DFT results

Crystal & Space group & Theory & Electronic density of states N(EF) with SO coupling [per eV per atom] \\
\hline
Ca2Ag3Ga4Sn & P-4m2 & r2SCAN & 0.36 \\